Simulation summary

LaAuIn2 in Cmcm was studied in DFT (r2SCAN), where its electrons per atom (filled shells, In 5s) equals 1.1, its band centre from the Fermi level (filled shells, In 5s) equals -5.98 eV, its electrons per atom (filled shells, In 5p) equals 2.1 and its band centre from the Fermi level (filled shells, In 5p) equals -2.95 eV.